Calculated properties

When Rb2Cd8As5P (Pm, no. 6) is calculated with SevenNet-l3i5 (machine-learned potential), the polycrystalline transverse sound velocity is 1.574 km/s and the elastic-constant Debye temperature T_D is 172.0 K.

We ran DFT (PBE) on the (11-20) surface plane of ZrTiVN3 (P3m1, no. 156) (film thickness 7.6 Å) and found that its work function is 2.79 eV.

When a sheet of B2O3 (R-3c) (4 layers) is calculated with rev-vdW-DF2, the ionisation energy is 7.33 eV.

We ran RPBE on Na3AgI4 (P-43m, no. 215) and found that its K_0 is 12 GPa.

We ran DFT (r2SCAN) on the (010) surface of K4HfCS6 (Imm2) (17.0 Å film) and found that its calculated minimum direct energy gap is 2.013 eV.

We ran PET-OMat-S (machine-learned potential) on a neutral Se vacancy in rock-salt MgSe (Fm-3m, no. 225) (54-atom simulation cell, Se-rich chemical potentials) and found that its defect formation enthalpy ΔH_f is 4.09 eV.

We ran DFT (PBEsol) on the (10-10) surface of CoCu (P63/mmc) (8.5 Å film) (remark: doubtful: the average over energy may be far from the value at the Fermi level itself, and can even change the other way) and found that its density of states within about 0.2 eV of the Fermi energy is 0.940 states/eV per atom and its spin polarisation of the electronic states near the Fermi level is -61.83 %.

When the (100) surface plane of GaAl2 (C2/m, no. 12) (film thickness 21.0 Å) is calculated with DFT (PBEsol), the nearest-neighbor distance averaged over all atoms is 2.828 Å, the film thickness t from the outermost nuclear positions is 18.95 Å and the shortest nearest-neighbor distance is 2.826 Å.

When the (0001) surface plane of Fe3Sn (P6_3/mmc, no. 194) (film thickness 4.3 Å) is calculated with DFT (r2SCAN), the density of states within about 0.2 eV of the Fermi energy is 0.804 states/eV per atom, the spin polarisation of the electronic states near the Fermi level is -43.43 % and the maximum site-projected spin moment is 2.855 Bohr magnetons.

We ran PW91 on S substituting for As in ordered InP0.5As0.5 (P-4m2, no. 115) (on 1 of 8 sublattice sites) (remark: doubtful: it includes the strain energy of another functional's geometry) and found that its substitution energy E_sub is -0.02 eV.

When As substituting for Se in rock-salt PbSe (Fm-3m) (1 in 16) is calculated with DFT (PBE), the unit cell dimension a is 6.203 Å, the average of the 6 shortest interatomic distances from the doping site is 3.038 Å and the atomic volume change ΔΩ/Ω_0 is -0.741 %.

When BaMg2P2 (P-3m1) is calculated with DFT (PBE), the V/N is 25.4 Å^3/atom.

When the (001) surface of WMo2Si6 (C222) (19.7 Å film) is calculated with optB88-vdW, the work function is 4.43 eV.

We ran DFT (PBEsol) on a neutral O vacancy in H4Pb2CuO4Cl2 (P4mm) (26-atom cell, from the pure elements) (remark: doubtful) and found that its defect formation enthalpy ΔH_f is 3.37 eV.

We ran r2SCAN+D3(BJ) on Zn substituting for Al in InGa3Al2P6 (Pmm2, no. 25) (on 1 of 4 sublattice sites) (remark: doubtful: it includes the strain energy of another functional's geometry) and found that its substitution energy E_sub is 1.55 eV.

We ran revPBE+D3(BJ) on SiGeO4 (P63mc) (remark: doubtful: the cell and its end members may not have kept one structure) and found that its energy relative to the composition-weighted average of SiO2 and GeO2 in their P63/mmc forms is 8.540 meV/atom.

When the (10-10) surface plane of ScInGa2O6 (P-3m1, no. 164) (film thickness 5.7 Å) is calculated with DFT (PBEsol), the calculated band gap E_g is 2.14 eV.

We ran PBE+D3(BJ) on MoReS4 (C2/m) and found that its mean interlayer distance is 6.023 Å.

When the (100) surface of lautite (CuAsS) (Pnma) (11.2 Å film) is calculated with DFT (r2SCAN) (remark: doubtful: it includes the strain energy of another functional's geometry), the E_surf is 0.47 J/m².

We ran rev-vdW-DF2 on a neutral Zr interstitial in ZrC (R3m) (28-atom cell) and found that its greatest distance moved by any host atom is 1.947 Å.

When Al substituting for Ga (site 4 of 4) in Ga4TeSeS2 (P3m1, no. 156) (on 1 of 16 sublattice sites) is calculated with PET-OMat-S+D3(BJ) (machine-learned potential), the substitution energy E_sub is -0.48 eV.

When Ga substituting for Ge (next to 1 S and 2 Se) in SnGe3SSe3 (Pm, no. 6) (on 1 of 12 sublattice sites) is calculated with rev-vdW-DF2 (remark: doubtful), the calculated maximum bandgap in the neighbourhood of the Fermi energy is 0.433 eV.

When the (100) surface plane of Cr2Tl (I4/mmm, no. 139) (film thickness 6.1 Å) is calculated with DFT (PBEsol) (remark: doubtful), the nearest-neighbor distance averaged over all atoms is 2.317 Å, the film thickness t from the outermost nuclear positions is 5.166 Å and the shortest nearest-neighbor distance is 2.113 Å.

When the (010) surface plane of TiNbAl6 (C2/m, no. 12) (film thickness 5.8 Å) is calculated with DFT (PBE), the density of states within about 0.2 eV of the Fermi energy is 0.804 states/eV per atom.